rev-vdW-DF2 gives H substituting for one Si atom at a depth of 4.5 Å in Si-terminated IrSi(011) (axes b < a < c, H sits at the side of the vacancy, whose formation is included) (remark: a whole plane shifted sideways, so it may depend on the slab's size) a height of H above the clean surface's top atoms of -4.13 Å, a displacement of H from the lattice site of 1.05 Å, a distance from H to the nearest Ir of 1.73 Å, a Bader charge of H of -0.07 e and a largest displacement of a host atom of 0.41 Å.
HSE gives substitutional titanium on the silicon site neighboring the nitrogen interstitial in 4H-SiC (4H polytype, charge 0, spin 1/2, on the quasi-cubic site of Si, about Cs symmetry, nucleus: Si with 4 C at 1.85 to 1.89 Å, 2.65 Å from the atom with the most spin, mean of 2 alike) (remark: the isotropic part lacks core polarization) an isotropic ²⁹Si hyperfine coupling a of -92.4 MHz and an axial ²⁹Si hyperfine coupling b (A∥ = a + 2b) of -14.4 MHz.